crystal & symmetry & case & method & remark & surface energy per unit area [J/m2] \\
\hline
GaAl$_{3}$AsSb$_{3}$ (11$\bar{2}$0) & P3m1 & 4.3 Å thick film & r2SCAN+SOC & doubtful: it includes the strain energy of another functional's geometry & 0.48 \\